Computed values

Ca2RhAu (P4/mmm) / DFT-r2SCAN / states at the Fermi level per eV per atom of its element (Ca 3d) 0.13 / states at the Fermi level per eV per atom of its element (Rh 4d) 0.32 / states at the Fermi level per eV per atom of its element (Au 5d) 0.027
HfWMn2 (Fm-3m) / DFT-r2SCAN / reflectance (450 nm) 62 % / reflectance (550 nm) 63 % / reflectance (633 nm) 61 % / reflectance (650 nm) 61 %
Ru2TiGa (P4/mmm) / DFT-r2SCAN / resistivity times mean free path along worst axis 12.2 ×10⁻¹⁶ Ω m²
Zr8CN2 (C2/m) / DFT-r2SCAN / states at the Fermi level per eV per atom of its element (Zr 4d) 0.48 / states at the Fermi level per eV per atom of its element (C 2p) 0.083 / states at the Fermi level per eV per atom of its element (N 2p) 0.049